DFT results

Within MACE-MPA-0 (machine-learned potential), CaMgRh4O8 [F-43m] is found to have a polycrystalline shear modulus in the Voigt-Reuss-Hill approximation of 27.10 GPa, an E_VRH of 76.65 GPa and a highest phonon frequency at q = 0 for the cell used in the calculation of 562.7 1/cm. K3NaIn2Al2 [P-4m2] was studied in PET-MAD-S 1.6 (machine-learned potential), where its polycrystalline shear modulus in the Voigt-Reuss-Hill approximation equals 8.99 GPa, its E_VRH equals 23.85 GPa, its highest phonon frequency at q = 0 for the cell used in the calculation equals 202.4 1/cm and its energy of mixing ΔE_mix (reference states: Na2InAl and K2InAl, both in space group F-43m) equals 17.13 meV per atom. Within MACE-MPA-0 (machine-learned potential), MnFe6 [C2/m] is found to have a polycrystalline shear modulus in the Voigt-Reuss-Hill approximation of 66.28 GPa, an E_VRH of 151.7 GPa, a Poisson's ratio (Voigt–Reuss–Hill average) of 0.144, a polycrystalline P-wave velocity of 4.310 km s⁻¹, a transverse acoustic velocity vT in polycrystalline form of 2.779 km s⁻¹ and an elastic-constant Debye temperature TD of 411.1 K. Within PET-OMat-S (machine-learned potential), orthorhombic PtNiGeSi [No. 31] is found to have a polycrystalline shear modulus in the Voigt-Reuss-Hill approximation of 51.30 GPa, an E_VRH of 137.8 GPa, a Poisson's ratio (Voigt–Reuss–Hill average) of 0.343, a polycrystalline P-wave velocity of 4.620 km s⁻¹, a transverse acoustic velocity vT in polycrystalline form of 2.257 km s⁻¹ and an elastic-constant Debye temperature TD of 308.7 K. Within MACE-MPA-0 (machine-learned potential), InGa2Al2As5 [R3m] is found to have a polycrystalline shear modulus in the Voigt-Reuss-Hill approximation of 28.96 GPa, an E_VRH of 75.85 GPa, an elastic tensor component C11 of 114.0 GPa, an elastic tensor component C12 of 46.39 GPa, an elastic tensor component C13 of 37.68 GPa and an elastic tensor component C33 of 126.5 GPa. Experimentally, GaP (F-43m) has a shear modulus of 56.5 GPa, a Young's modulus of 139 GPa (polycrystal, 298 K), a C11 of 140.5 GPa (zinc blende, 300 K), a C12 of 62.53 GPa (single crystal, 300 K), a C44 of 70.47 GPa (single crystal, 300 K) and a Poisson's ratio of 0.31 (single crystal). zinc-blende GaP [F-43m] was studied in GGA-PBEsol, where its polycrystalline shear modulus in the Voigt-Reuss-Hill approximation equals 53.17 GPa, its E_VRH equals 132.1 GPa, its elastic tensor component C11 equals 134.9 GPa, its elastic tensor component C12 equals 60.63 GPa, its elastic tensor component C44 equals 67.63 GPa and its Poisson's ratio (Voigt–Reuss–Hill average) equals 0.242. trigonal lead metaantimonate [No. 162] was studied in GGA-PBE, where its polycrystalline shear modulus in the Voigt-Reuss-Hill approximation equals 41.51 GPa, its E_VRH equals 108.0 GPa, its elastic tensor component C11 equals 198.8 GPa, its elastic tensor component C12 equals 97.82 GPa, its elastic tensor component C13 equals 51.28 GPa and its elastic tensor component C33 equals 93.94 GPa. Within Stillinger-Weber (force field), trigonal CdHgZnS3 [No. 156] is found to have a polycrystalline shear modulus in the Voigt-Reuss-Hill approximation of 33.75 GPa, an E_VRH of 88.48 GPa, an elastic tensor component C11 of 127.9 GPa, an elastic tensor component C12 of 53.28 GPa, an elastic tensor component C13 of 51.95 GPa and an elastic tensor component C33 of 131.0 GPa. cubic Sr2ZrPbO6 [No. 225] was studied in GGA-PBE, where its polycrystalline shear modulus in the Voigt-Reuss-Hill approximation equals 60.89 GPa, its E_VRH equals 158.5 GPa, its elastic tensor component C11 equals 265.7 GPa, its elastic tensor component C12 equals 67.18 GPa, its elastic tensor component C44 equals 43.42 GPa and its highest phonon frequency at q = 0 for the cell used in the calculation equals 775.5 1/cm. monoclinic Hf3Zr3C2N4 [No. 6] was studied in PET-OMat-S (machine-learned potential), where its polycrystalline shear modulus in the Voigt-Reuss-Hill approximation equals 149.6 GPa, its E_VRH equals 370.4 GPa, its highest phonon frequency at q = 0 for the cell used in the calculation equals 605.2 1/cm, its energy of mixing ΔE_mix (reference states: Hf3CN2 and Zr3CN2, both in space group P21/m) equals 2.585 meV per atom, its Poisson's ratio (Voigt–Reuss–Hill average) equals 0.238 and its polycrystalline P-wave velocity equals 6.571 km s⁻¹. L10 PdPt was studied in EAM (force field), where its polycrystalline shear modulus in the Voigt-Reuss-Hill approximation equals 63.98 GPa, its E_VRH equals 177.8 GPa, its mixing energy relative to Pd and Pt in the Fm-3m structure equals 12.12 meV per atom, its Poisson's ratio (Voigt–Reuss–Hill average) equals 0.390, its polycrystalline P-wave velocity equals 4.566 km s⁻¹ and its transverse acoustic velocity vT in polycrystalline form equals 1.941 km s⁻¹. Within MACE-MPA-0 (machine-learned potential), orthorhombic LuYB8 [No. 26] is found to have a polycrystalline shear modulus in the Voigt-Reuss-Hill approximation of 122.8 GPa, an E_VRH of 303.0 GPa and a highest phonon frequency at q = 0 for the cell used in the calculation of 1230 1/cm. Cd5SeTe4 [R3m] was studied in SevenNet-l3i5 (machine-learned potential), where its polycrystalline shear modulus in the Voigt-Reuss-Hill approximation equals 12.26 GPa, its E_VRH equals 33.04 GPa, its elastic tensor component C11 equals 56.79 GPa, its elastic tensor component C12 equals 28.66 GPa, its elastic tensor component C13 equals 23.76 GPa and its elastic tensor component C33 equals 58.93 GPa. rhombohedral Ca2TiSnO6 [No. 146] was studied in rigid-ion Morse (force field), where its polycrystalline shear modulus in the Voigt-Reuss-Hill approximation equals 68.22 GPa, its E_VRH equals 176.6 GPa, its highest phonon frequency at q = 0 for the cell used in the calculation equals 761.6 1/cm, its energy of mixing ΔE_mix (reference states: CaTiO3 and CaSnO3, both in space group R-3) equals 2.327 meV per atom, its Poisson's ratio (Voigt–Reuss–Hill average) equals 0.294 and its polycrystalline P-wave velocity equals 7.271 km s⁻¹. rhombohedral Pb4SnSeTe4 [No. 160] was studied in PET-OMAD-S (machine-learned potential), where its polycrystalline shear modulus in the Voigt-Reuss-Hill approximation equals 20.32 GPa, its E_VRH equals 52.56 GPa, its elastic tensor component C11 equals 69.99 GPa, its elastic tensor component C12 equals 22.47 GPa, its elastic tensor component C13 equals 36.04 GPa and its elastic tensor component C33 equals 52.48 GPa. Within PET-OMAD-S (machine-learned potential), orthorhombic WSnSe4 [No. 74] is found to have a polycrystalline shear modulus in the Voigt-Reuss-Hill approximation of 18.24 GPa, an E_VRH of 46.01 GPa, a highest phonon frequency at q = 0 for the cell used in the calculation of 234.7 1/cm, a Poisson's ratio (Voigt–Reuss–Hill average) of 0.262, a polycrystalline P-wave velocity of 2.876 km s⁻¹ and a transverse acoustic velocity vT in polycrystalline form of 1.635 km s⁻¹. Within GGA-PBEsol, trigonal BaCa2F6 [No. 164] is found to have a polycrystalline shear modulus in the Voigt-Reuss-Hill approximation of 28.82 GPa, an E_VRH of 76.48 GPa, an elastic tensor component C11 of 102.6 GPa, an elastic tensor component C12 of 58.52 GPa and an elastic tensor component C13 of 55.16 GPa. Within GGA-PBEsol, In2GaPAs2 [Imm2] (remark: doubtful) is found to have a polycrystalline shear modulus in the Voigt-Reuss-Hill approximation of 31.48 GPa, an E_VRH of 80.49 GPa, a Poisson's ratio (Voigt–Reuss–Hill average) of 0.278, a calculated Vickers hardness (empirical relation) of 4.754 GPa, a polycrystalline P-wave velocity of 4.421 km s⁻¹ and a transverse acoustic velocity vT in polycrystalline form of 2.450 km s⁻¹. rhombohedral Pd4TeSe7 [No. 146] was studied in PET-OMAD-S (machine-learned potential), where its polycrystalline shear modulus in the Voigt-Reuss-Hill approximation equals 20.52 GPa, its E_VRH equals 57.15 GPa, its highest phonon frequency at q = 0 for the cell used in the calculation equals 195.5 1/cm, its energy of mixing ΔE_mix (reference states: PdTe2 and PdSe2, both in space group Pa-3) equals 7.518 meV per atom, its Poisson's ratio (Voigt–Reuss–Hill average) equals 0.393 and its polycrystalline P-wave velocity equals 3.890 km s⁻¹. monoclinic Ca4I5Br3 [No. 8] was studied in PET-OMat-S (machine-learned potential), where its polycrystalline shear modulus in the Voigt-Reuss-Hill approximation equals 6.97 GPa, its E_VRH equals 17.00 GPa, its highest phonon frequency at q = 0 for the cell used in the calculation equals 195.7 1/cm, its energy of mixing ΔE_mix (reference states: CaBr2 and CaI2, both in space group Pnnm) equals 7.950 meV per atom, its Poisson's ratio (Voigt–Reuss–Hill average) equals 0.220 and its polycrystalline P-wave velocity equals 2.321 km s⁻¹. Within PBE+D3(BJ), hexagonal TaW3Se8 [No. 187] is found to have a polycrystalline shear modulus in the Voigt-Reuss-Hill approximation of 40.03 GPa, an E_VRH of 97.16 GPa, an elastic tensor component C11 of 187.4 GPa, an elastic tensor component C12 of 42.90 GPa, an elastic tensor component C13 of 12.23 GPa and an elastic tensor component C33 of 68.93 GPa. Within SevenNet-l3i5 (machine-learned potential), monoclinic Ta3Hf2MnSb2 [No. 6] is found to have a polycrystalline shear modulus in the Voigt-Reuss-Hill approximation of 45.59 GPa, an E_VRH of 124.5 GPa, a highest phonon frequency at q = 0 for the cell used in the calculation of 189.7 1/cm and an energy of mixing ΔE_mix (reference states: Ta3Mn3Sb2 and Ta3Hf3Sb2, both in space group Pmm2) of -16.62 meV per atom. Within SevenNet-0 (machine-learned potential), rhombohedral AuAlTe2 [No. 160] is found to have a polycrystalline shear modulus in the Voigt-Reuss-Hill approximation of 8.29 GPa, an E_VRH of 23.43 GPa, an elastic tensor component C11 of 54.55 GPa, an elastic tensor component C12 of 38.27 GPa, an elastic tensor component C13 of 38.49 GPa and an elastic tensor component C33 of 64.12 GPa. monoclinic InGa2Al2P5 [No. 6] was studied in MACE-MPA-0+D3(BJ) (machine-learned potential), where its polycrystalline shear modulus in the Voigt-Reuss-Hill approximation equals 39.83 GPa, its E_VRH equals 103.7 GPa, its highest phonon frequency at q = 0 for the cell used in the calculation equals 447.2 1/cm, its energy of mixing ΔE_mix (reference states: Ga3Al2P5 and In3Al2P5, both in space group Cm) equals 9.541 meV per atom, its Poisson's ratio (Voigt–Reuss–Hill average) equals 0.302 and its calculated Vickers hardness (empirical relation) equals 6.014 GPa. tetragonal protactinium diantimonide [No. 129] was studied in MACE-MPA-0 (machine-learned potential), where its polycrystalline shear modulus in the Voigt-Reuss-Hill approximation equals 38.45 GPa, its E_VRH equals 99.68 GPa, its elastic tensor component C11 equals 123.8 GPa, its elastic tensor component C12 equals 85.74 GPa, its elastic tensor component C13 equals 43.16 GPa and its elastic tensor component C33 equals 143.2 GPa. monoclinic Sn4S5Se3 [No. 6] was studied in MACE-MPA-0+D3(BJ) (machine-learned potential), where its polycrystalline shear modulus in the Voigt-Reuss-Hill approximation equals 22.47 GPa, its E_VRH equals 55.51 GPa and its Poisson's ratio (Voigt–Reuss–Hill average) equals 0.235. Within MACE-MPA-0 (machine-learned potential), tetragonal NiAl7 [No. 139] is found to have a polycrystalline shear modulus in the Voigt-Reuss-Hill approximation of 26.08 GPa, an E_VRH of 71.90 GPa, an elastic tensor component C11 of 144.9 GPa, an elastic tensor component C12 of 74.69 GPa, an elastic tensor component C13 of 75.93 GPa and an elastic tensor component C33 of 143.0 GPa. rhombohedral Ca6CoNiTi2O12 [No. 155] was studied in rigid-ion Morse (force field), where its polycrystalline shear modulus in the Voigt-Reuss-Hill approximation equals 57.95 GPa, its E_VRH equals 148.8 GPa, its highest phonon frequency at q = 0 for the cell used in the calculation equals 800.5 1/cm, its energy of mixing ΔE_mix (reference states: Ca3NiTiO6 and Ca3CoTiO6, both in space group R-3c) equals 0.056 meV per atom, its Poisson's ratio (Voigt–Reuss–Hill average) equals 0.284 and its polycrystalline P-wave velocity equals 6.922 km s⁻¹. Within PBE+D3, tetragonal CdHgI4 [No. 115] is found to have a polycrystalline shear modulus in the Voigt-Reuss-Hill approximation of 5.33 GPa, an E_VRH of 14.17 GPa, an elastic tensor component C11 of 31.57 GPa and an elastic tensor component C12 of 3.64 GPa. Within PET-OMat-S (machine-learned potential), orthorhombic TaNb2CN2 [No. 44] is found to have a polycrystalline shear modulus in the Voigt-Reuss-Hill approximation of 147.3 GPa, an E_VRH of 378.0 GPa, a Poisson's ratio (Voigt–Reuss–Hill average) of 0.283, a polycrystalline P-wave velocity of 6.961 km s⁻¹, a transverse acoustic velocity vT in polycrystalline form of 3.826 km s⁻¹ and an elastic-constant Debye temperature TD of 567.7 K. Within PET-OMat-S (machine-learned potential), orthorhombic MnFe3 [No. 65] is found to have a polycrystalline shear modulus in the Voigt-Reuss-Hill approximation of 80.80 GPa and an E_VRH of 207.7 GPa. rhombohedral silver indium telluride [No. 160] was studied in PET-OMAD-S (machine-learned potential), where its polycrystalline shear modulus in the Voigt-Reuss-Hill approximation equals 10.58 GPa, its E_VRH equals 29.16 GPa, its elastic tensor component C11 equals 62.02 GPa, its elastic tensor component C12 equals 38.50 GPa, its elastic tensor component C13 equals 26.28 GPa and its elastic tensor component C33 equals 56.20 GPa.